r2SCAN on r2SCAN+rVV10 geometries gives a surface W atom (bonded to 10 W, and to N of the adsorbate; 0.1 Å above the adsorbate-free surface's top heavy atom) beside intact adsorbed NEt3 on bare W(110) (coverage 0.88 per nm²) an initial-state Bader charge of W (no core hole) of 0.19 e and a q$_{Bader}$(W) with the core hole (hole charge included) of -0.39 e.